Computed values

With PET-OMAD-S (machine-learned potential), we obtain for V$_3$Ti$_2$C$_4$ (C2/m) (at 4 GPa) a softest optical mode frequency at q = 0 (negative if unstable) of 210.0 cm-1. Calculations on Zn$_2$NiRh (P4/mmm) with MACE-MPA-0 (machine-learned potential) yield a bulk modulus K of 153 GPa. Calculations on Rb$_2$SF$_4$Br$_2$ (I4/mmm) (on the lattice of Rb2SeF4Br2) with PBEsol yield a static dielectric constant of 13.9. Calculations on AuPdV$_2$S$_4$ (P$\bar{3}$m1) with PET-MAD-S 1.6 (machine-learned potential) yield a C44 of 23.87 GPa, a VRH Poisson's ratio of 0.310, a polycrystalline P-wave velocity of 5.201 km/s, a polycrystalline transverse sound velocity of 2.728 km/s and an elastic-constant Debye temperature T$_D$ of 357.3 K. Calculations on AlGa$_2$B$_2$P$_5$ (Cm) with r2SCAN+D3(BJ) yield a volume per atom of 16.3 Å³ per atom. With BEEF-vdW, we obtain for CaBaH$_2$O$_2$At$_2$ (Cm) a volume per atom of 27.1 Å³ per atom. With PET-OMat-S (machine-learned potential), we obtain for Sn$_2$YMg (I4/mmm) a G$_H$ of 30.52 GPa, an aggregate Young's modulus Y (VRH) of 77.09 GPa, a C11 of 88.25 GPa, a C12 of 49.92 GPa, a C13 of 28.03 GPa and a C33 of 99.87 GPa. With PBEsol, we obtain for Sc2AgAl (P4/mmm) a DOS within ~0.2 eV of E$_F$ of 0.689 states/eV per atom, a Fermi-surface average of v$_F$ of 3.102 10⁵ m/s, a G$_H$ of 37.69 GPa, an aggregate Young's modulus Y (VRH) of 98.59 GPa, a C11 of 110.5 GPa and a C12 of 62.19 GPa.